With r²SCAN+rVV10 shifted to the HSE06 gap, we obtain for C₁₆H₂₀Cu₂MgN₂O₂₂ (P-1, no. 2) a RI at 589 nm (vibration direction 52° from b) of 1.49, an index of refraction at 589 nm for light polarized 22° from the c-axis of 1.90 and a RI at 589 nm (vibration direction 38° from b) of 2.04.